DFT results

| crystal | symmetry | case | functional | remark | result |
|---|---|---|---|---|---|
| InP | F4̄3m | Cu_i at the 90° P-core Shockley partial, Burgers vector 1/6⟨112⟩, line along ⟨110⟩, glide plane (111), core structure: glide set, with the double-period reconstruction, one defect per 16.7 Å of line | HSE06 on r²SCAN geometries | not checked against measurements | most stable charge state (at the core, Fermi level at mid-gap) -1 e; most stable charge state (in the bulk, Fermi level at mid-gap) 1 e |
| SiC | P6₃mc | W_Si at the Si core of the vacancy-type Frank partial dislocation, polytype 4H, Burgers vector b = 1/4[0001], line sense ⟨11-20⟩, fault lying in (0001), best core structure located, defects 12.3 Å apart along the core | HSE06 on r²SCAN geometries | not checked against measurements | most stable charge state (at the core, Fermi level at mid-gap) 0.00 e; most stable charge state (in the bulk, Fermi level at mid-gap) 1 e; transition level above the bulk valence band (+2/+1, at the core) 0.78 eV; transition level above the bulk valence band (+1/0, at the core) 1.37 eV; transition level above the bulk valence band (0/-1, at the core) 2.03 eV; transition level above the bulk valence band (+2/+1, in the bulk) 1.03 eV |
| GaAs | F4̄3m | Au_Ga at the perfect screw dislocation, Burgers vector 1/2⟨110⟩, line along ⟨110⟩, core structure: glide set, reconstructed with a double period, one defect per 16.0 Å of line | HSE06 on r²SCAN geometries | not checked against measurements | most stable charge state (at the core, Fermi level at mid-gap) 0.00 e; most stable charge state (in the bulk, Fermi level at mid-gap) -1 e; transition level above the bulk valence band (+2/0, at the core) 0.26 eV; transition level above the bulk valence band (0/-1, at the core) 0.70 eV; transition level above the bulk valence band (-1/-2, at the core) 1.11 eV; transition level above the bulk valence band (+1/0, in the bulk) 0.02 eV |
| AlAs | F4̄3m | substitutional As on the Al site at the As-core 30° Shockley partial, Burgers vector 1/6⟨112⟩, line along ⟨110⟩, glide plane (111), core structure: glide set, with its core atoms paired along the line, one defect per 16.1 Å of line | HSE06 on r²SCAN geometries | not checked against measurements | most stable charge state (at the core, Fermi level at mid-gap) 0.00 e; most stable charge state (in the bulk, Fermi level at mid-gap) 1 e; transition level above the bulk valence band (0/-2, at the core) 1.30 eV; transition level above the bulk valence band (+2/+1, in the bulk) 0.69 eV; transition level above the bulk valence band (+1/0, in the bulk) 1.13 eV |
| C | Fd-3m | interstitial H at the 90° Shockley partial, Burgers vector 1/6⟨112⟩, line along ⟨110⟩, glide plane (111), core structure: glide set, with the double-period reconstruction, one defect per 10.1 Å of line | HSE06 on r²SCAN geometries | not checked against measurements | most stable charge state (at the core, Fermi level at mid-gap) 0.00 e; most stable charge state (in the bulk, Fermi level at mid-gap) 0.00 e; transition level above the bulk valence band (+1/0, at the core) 0.93 eV; transition level above the bulk valence band (0/-1, at the core) 3.42 eV; transition level above the bulk valence band (+1/0, in the bulk) 1.55 eV; transition level above the bulk valence band (0/-1, in the bulk) 3.97 eV |
| Si | Fd3̄m | substitutional Co on the Si site at the 30° Shockley partial dislocation, Burgers vector 1/6⟨112⟩, line along ⟨110⟩, glide plane (111), core structure: glide set, with its core atoms paired along the line, one defect per 15.4 Å of line | HSE06 on r²SCAN geometries | not checked against measurements | most stable charge state (at the core, Fermi level at mid-gap) -1 e; most stable charge state (in the bulk, Fermi level at mid-gap) -1 e; transition level above the bulk valence band (0/-1, at the core) 0.23 eV; transition level above the bulk valence band (+1/0, in the bulk) 0.16 eV; transition level above the bulk valence band (0/-1, in the bulk) 0.53 eV; transition level above the bulk valence band (-1/-2, in the bulk) 0.93 eV |